ZrSSe, sheet by rSCAN (remark: doubtful) -> electron affinity 5.14 eV
ordered W<sub>0.5</sub>Mo<sub>0.5</sub>S<sub>2</sub>, isolated sheet by DFT-PBEsol -> electron affinity 4.01 eV
CaZnCl<sub>4</sub>, isolated sheet, biaxial strain ε<sub>∥</sub> = +0.75% by PBE+D4 -> electron affinity 3.95 eV
Sb2Te3, sheet, -1% biaxial strain in its plane by DFT (LDA) -> electron affinity 4.27 eV
Sc2Se2Te, sheet, on the lattice of Ga2Se2Te by DFT-HSE06 -> electron affinity 4.40 eV
ordered GaTe<sub>0.25</sub>Se<sub>0.25</sub>S<sub>0.5</sub>, isolated sheet, biaxial strain ε<sub>∥</sub> = +1% by DFT (LDA) (remark: doubtful) -> electron affinity 4.39 eV
indium monosulfide, isolated sheet, uniaxial strain of +1.5% in the sheet plane, transverse to the shortest primitive vector, no Poisson relaxation by DFT (LDA) -> electron affinity 4.87 eV
gallium selenide, isolated sheet, -0.5% uniaxial strain along the shortest lattice vector by PW91 -> electron affinity 4.04 eV
SnGe5Te3Se3, sheet by DFT-PBE (remark: doubtful) -> electron affinity 3.53 eV
HgBiSe<sub>2</sub>S, isolated sheet by HSE06@PBE -> electron affinity 4.28 eV
ordered GaTe<sub>0.5</sub>Se<sub>0.5</sub>, isolated sheet by DFT-PBEsol (remark: doubtful) -> electron affinity 4.18 eV
MoTe2, sheet by PBE0@PBE -> electron affinity 3.03 eV
GeSSe, isolated sheet, at the lattice parameters of SnSSe by DFT-PBE (remark: doubtful) -> electron affinity 6.19 eV
zirconium disulfide, isolated sheet by DFT-HSE06 -> electron affinity 5.02 eV
GeCrTe3, sheet, +2.4% biaxial strain in its plane by DFT-PBE -> electron affinity 4.60 eV
molybdenum disulfide, isolated sheet by DFT-PBEsol -> electron affinity 4.15 eV
NiH<sub>2</sub>O<sub>2</sub>, isolated sheet by DFT-r2SCAN -> electron affinity 0.96 eV
bismuth sulfide, isolated sheet, at the lattice parameters of Bi<sub>2</sub>Se<sub>3</sub> by DFT-r2SCAN -> electron affinity 4.58 eV
bismuth selenide, isolated sheet by DFT-PBE -> electron affinity 4.52 eV
WTe2, sheet, -1.6% uniaxial strain in its plane, at right angles to a shortest lattice vector by PW91 -> electron affinity 3.63 eV
TiSSe, isolated sheet by DFT-PBEsol (remark: doubtful) -> electron affinity 5.74 eV
CaSn<sub>3</sub>O<sub>4</sub>, isolated sheet, biaxial strain ε<sub>∥</sub> = +1% by PBEsol+D3(BJ) (remark: doubtful) -> electron affinity 2.60 eV
NbReS<sub>4</sub>, isolated sheet by DFT (LDA) -> electron affinity 4.60 eV
Sn<sub>2</sub>NBr, isolated sheet, uniaxially strained in-plane by +1.6%, normal to a shortest lattice vector by WC -> electron affinity 4.92 eV
In6Se5S, sheet by MS2 -> electron affinity 4.26 eV
ordered Mg<sub>0.5</sub>Cd<sub>0.5</sub>Cl<sub>2</sub>, isolated sheet by DFT-PBEsol -> electron affinity 3.59 eV
WTeSe, isolated sheet, biaxial strain ε<sub>∥</sub> = +2.25% by DFT-PBEsol -> electron affinity 3.77 eV
GeSb<sub>2</sub>SeTe<sub>3</sub>, isolated sheet, biaxial strain ε<sub>∥</sub> = -1.2% by RPBE (remark: doubtful) -> electron affinity 4.30 eV
Bi<sub>2</sub>OSe<sub>2</sub>, isolated sheet by DFT-PBE -> electron affinity 4.27 eV
Hf2ZrS3Se3, sheet, +0.5% uniaxial strain along a shortest lattice vector by DFT-PBE -> electron affinity 5.11 eV
SbVC<sub>2</sub>, isolated sheet, biaxial strain ε<sub>∥</sub> = -1.2% by DFT-PBE (remark: doubtful) -> electron affinity 5.31 eV
magnesium iodide, isolated sheet by DFT-r2SCAN -> electron affinity 2.37 eV